crystal; case; functional; remark; per-cell infrared absorption intensity for light polarized normal to the surface [km/mol]
Si(001)-(2×1) surface terminated with hydrogen except at the reaction site; "band of the wag of GeH2 bonded to two Si (mixed with the twist of GeH2 bonded to two Si; one mode per cell) at the reacting site before the step Cl* + H* → HCl(g) (with one atom from each of two neighbouring top atoms that aren't dimerised (SiH-Cl and GeH-H); each site atom also has an outer H), 2.4 nm² cell"; rev-vdW-DF2; not checked against measurements; 0.0